Calculated properties

r2SCAN molecular dynamics gives one impact of a neutral 25 eV Ar atom on β-Si3N4(0001) with 6.0 F and 6.0 NH per nm² (incident along the normal, on a line that passes 0.15 Å from H 0.7 Å above the top and 0.52 Å from N 0.2 Å below the top, slab at 0 K) (remark: one trajectory, not a mean) a closest approach of the projectile to any F atom of 2.42 Å, a closest approach of the projectile to any H atom of 1.29 Å, a closest approach of the projectile to any N atom of 1.86 Å, a closest approach of the projectile to any Si atom of 2.42 Å, a greatest recoil energy of any of the slab's Si atoms of 1.78 eV and a greatest recoil energy of any of the slab's N atoms of 4.61 eV.